DFT results

r2SCAN+SOC run on PdAg2Sn4 [C2/m] finished: enthalpy of formation = -0.1 eV/atom
mBEEF run on Ce2Pd4CuGa3 [P-4m2] (remark: doubtful: it includes the strain energy of another functional's geometry) finished: enthalpy of formation = -0.8 eV/atom
r²SCAN run on AgCu2PTe4 [Ama2] finished: enthalpy of formation = 0.0 eV/atom
MACE-MPA-0 (machine-learned potential) run on InSbSe4 [P-1] (remark: doubtful: it includes the strain energy of another functional's geometry) finished: enthalpy of formation = -0.3 eV/atom
vdW-DF-cx run on Na3GaTe4 [I-42m] (remark: doubtful: it includes the strain energy of another functional's geometry) finished: enthalpy of formation = -0.4 eV/atom
PBEsol run on TaNi3 [P21/m] finished: enthalpy of formation = -0.4 eV/atom
LAK run on TaRuFeIn [F-43m] finished: enthalpy of formation = 0.0 eV/atom
LDA run on Pt2PdSe6 [P-31m], P-31m configuration, 33% heteroatomic pairs (remark: doubtful: it includes the strain energy of another functional's geometry) finished: enthalpy of formation = -0.4 eV/atom